Crystal	Symmetry	System	Theory	Remark	Result
CuInBr4	C2/m	at 1.5 GPa	PBE+D3(BJ)	doubtful	directionally averaged hole effective mass (harmonic mean) 1.716 m_e
KNaGeAs2	Ima2	-1% biaxial strain in the (001) plane	WC	-	V/N 27.9 Å³/atom
rhombohedral Cd2SSe	R-3m, #166	-	LDA	-	mean Fermi velocity ⟨vF⟩ 3.744 10⁵ m/s
orthorhombic W2Nb3	Fmmm, #69	-	PBEsol	-	lowest optical phonon frequency at Γ (imaginary shown as negative) 73.15 1/cm